Task: estimate the GGA-PBEsol result for Li$_{3}$NiC$_{4}$ [No. 71].
Answer: near-Fermi-level density of states (DOS, window half-width ≈ 0.2 eV) 0.125 states/eV per atom

Task: estimate the GGA-PBEsol result for B2 HfRu [Pm-3m].
Answer: near-Fermi-level density of states (DOS, window half-width ≈ 0.2 eV) 0.215 states/eV per atom, mean Fermi speed 6.700 10⁵ m/s, Drude ħω_p (rms average over x, y and z) 4.493 eV and orientation-averaged ρλ product 20.04 10⁻¹⁶ Ω m²

Q: What does r²SCAN give for fcc iron [No. 225] (remark: not the ground state)?
A: The near-Fermi-level density of states (DOS, window half-width ≈ 0.2 eV) is 0.665 states/eV per atom, the mean Fermi speed is 4.994 10⁵ m/s, the spin polarisation in the vicinity of the Fermi level is -65.12 % and the maximum site-projected spin moment is 2.880 μB.
When it is measured, the ordered moment is 0.7 μB (fcc, for Fe, metastable fcc phase).

Q: What does GGA-PBEsol give for MnFeAs [No. 189] (under 6 GPa pressure)?
A: The near-Fermi-level density of states (DOS, window half-width ≈ 0.2 eV) is 0.549 states/eV per atom, the spin polarisation in the vicinity of the Fermi level is -66.93 % and the maximum site-projected spin moment is 2.902 μB.
As measured, MnFeAs (P4/nmm) at ambient pressure has an ordered moment of 3.6 μB (for Mn, neutron diffraction).